First-principles data

formula; functional; remark; WF_eff [eV]
crystalline Nb3TaC4 on amorphous Al2O3, with 7 O/nm² at the interface; r2SCAN; "a learned potential made the glass; this method failed its lab check"; 4.547
Sc3Si on amorphous Al2O3; r2SCAN; "a learned potential made the glass; this method failed a lab check: effective work function on HfO₂"; 3.445
crystalline OsTa on amorphous Al2O3 with 2 O/nm² between them; r2SCAN; "a learned potential made the glass; this method failed its lab check"; 4.343
crystalline HfRe on amorphous HfO2 with 2 O/nm² between them; r2SCAN; "a learned potential made the glass; this method failed its lab check"; 3.791